Computed values

In₃Al₅P₆As₂ (R3m, rhombohedral), keeping the In₃Al₅P₆Sb₂ lattice | HSE | calculated smallest direct gap 1.414 eV
K₂CuIrH₆ (P3̄m1, trigonal) | r²SCAN | calculated smallest direct gap 2.026 eV
YAlF₆ (Fm3̄m, cubic), +3% biaxial (001) strain at constant perpendicular cell length | LDA | calculated smallest direct gap 6.965 eV
MgCdSSe (P3m1), -1.5% biaxial strain in the (0001) plane | WC | calculated smallest direct gap 1.235 eV
AlB₄N₅ (I4̄, tetragonal), external pressure of 4 GPa | DD-RSH-CAM | calculated smallest direct gap 6.945 eV
Mg₂SeTe (R3̄m, rhombohedral), uniaxial [11̄00] strain of +1%, laterally clamped | GGA-PBEsol | calculated smallest direct gap 1.253 eV
BaSr₂Zn₃O₆ (C2, monoclinic), external pressure of 3 GPa | HSE | calculated smallest direct gap 3.989 eV
FrKAg₂Te₂ (P3̄m1, trigonal) | r2SCANh | calculated smallest direct gap 1.379 eV